{"compound": "cubic FeC4PH12Br4", "space_group": "F-43m", "method": "r2SCAN+rVV10", "abs(C_Q) for Br [MHz]": 146, "frequency of the uppermost Br NQR line [MHz]": 73.2}
{"compound": "orthorhombic La2Mg5Ag5", "space_group": "Pmmm", "method": "r2SCAN", "elastic stiffness constant C44 [GPa]": 25.2, "elastic stiffness constant C55 [GPa]": 31.5, "elastic stiffness constant C66 [GPa]": 27.5}
{"compound": "orthorhombic Bi2PdO5", "space_group": "Pnma", "method": "r2SCAN", "⟨q_Bader⟩(Bi) [e]": 1.91, "⟨q_Bader⟩(Pd) [e]": 1.53, "⟨q_Bader⟩(O) [e]": -1.07}
{"compound": "monoclinic Sr2Mg3H10", "space_group": "C2/m", "method": "r2SCAN", "average electron effective mass [mₑ]": 0.73}